DFT results

Task: estimate the r²SCAN+rVV10 on rescaled r²SCAN geometries result for helium in an interstitial position in Ti2N (titanium nitride) (P42/mnm) (most stable position, referenced to gas-phase He) (remark: not checked against measurements).
Answer: energy of solution ΔE_sol (ZPE not included) 3.10 eV and energy of solution corrected for zero-point vibrations using r2SCAN frequencies 3.18 eV

Task: estimate the r2SCAN result for nitrogen in an interstitial position in V2AlC (vanadium aluminum carbide) (P63/mmc) (most stable position, N coordination: 3 Al + 2 V).
Answer: smallest ħω of the three localized N modes in a rigid host lattice 62 meV, N vibrational energy ħω (middle of three modes, frozen host lattice) 79 meV and highest N vibrational frequency ħω in the rigid-lattice approximation 79 meV